Calculated properties

According to PBEsol on HSE06 geometries, the carbon–titanium complex (C_O–Ti_Hf) in ferroelectric orthorhombic hafnium oxide (charge -1, spin 1/2, on the O site with 3 Hf at a mean 2.10 Å, about C1 symmetry, nucleus: Ti with 1 C at 1.89 Å and 6 O at 2.07 to 2.38 Å, part of the defect, 1.89 Å from the atom with the most spin) (remark: transition-metal guests' couplings missed their lab check; this charge is never the stable one; the electron may be partly the host's own; the orbital term is left out, and may be large) has an A_dip(⁴⁷Ti) (A∥ = A_iso + 2A_dip) of 2.73 MHz.
At the PBEsol on HSE06 geometries level, a substitutional technetium impurity at the titanium site (Tc_Ti) in rutile (titanium dioxide) (charge -2, spin 3/2, about Cs symmetry, nucleus: Ti with 6 O at 1.87 to 2.02 Å, 3.56 Å from the atom with the most spin) (remark: hardly checked against measurements for such a metal; this charge is never the stable one; the orbital term is left out, and may be large) shows an A_dip(⁴⁷Ti) (A∥ = A_iso + 2A_dip) of -0.67 MHz.
According to r2SCAN on HSE06 geometries, P on Si's site next to Ti on Hf's site in HfSiO4 [I41/amd] (charge -1, spin 1, about Cs symmetry, nucleus: Ti with 7 O at 2.13 to 2.46 Å, part of the defect and with the most spin) (remark: transition-metal guests' couplings missed their lab check; the orbital term is left out, and may be large; in a test radical the isotropic part was over 25% off the all-electron value) has an A_dip(⁴⁷Ti) (A∥ = A_iso + 2A_dip) of -5.34 MHz.
According to DD-PBE0 on HSE06 geometries, the titanium–vacancy complex (Ti_Mg–V_Mg) in magnesium oxide (charge -2, spin 1, about C2v symmetry, nucleus: Ti with 6 O at 2.09 to 2.21 Å, part of the defect and with the most spin) (remark: transition-metal guests' couplings missed their lab check; the orbital term is left out, and may be large) has an A_dip(⁴⁷Ti) (A∥ = A_iso + 2A_dip) of -7.71 MHz.